Calculated properties

Ba2MgO3 [C2/c] | r2SCAN | K0 78 GPa
ZnThN2 [P3m1] | HSE06 | atomic volume 15.5 Å^3/atom
ordered CsSn0.5Ge0.5 [P-42c], (001) slab | r2SCAN | E_surf 0.20 J/m2
Hf2Te [C2/m] | r2SCAN | elastic shear modulus 42 GPa | Young's modulus (Y) 109 GPa